Simulation summary

| compound | symmetry | case | method | remark | density of states within about 0.2 eV of the Fermi level [states/eV per atom] |
|---|---|---|---|---|---|
| SrSiSn3 | Fmm2 | at the lattice parameters of SrAlSn3 | GGA-PBEsol | doubtful | 0.404 |